Computed values

| Compound | Space group | Functional | Energy of mixing ΔE_mix (reference states: CdS and CdSe, both in space group F-43m) [meV/atom] |
|---|---|---|---|
| Cd4Se3S | P-43m | SCAN | 2.612 |